Task: estimate the r2SCAN meta-GGA result for Ti3Co2Cu (space group P-3m1).
Answer: formation enthalpy -0.30 eV per atom

Q: What does N12 give for ordered Zr0.5Ti0.5AsTe0.25Se0.75 (space group C2) (remark: doubtful: it includes the strain energy of another functional's geometry)?
A: The formation enthalpy is -0.92 eV per atom.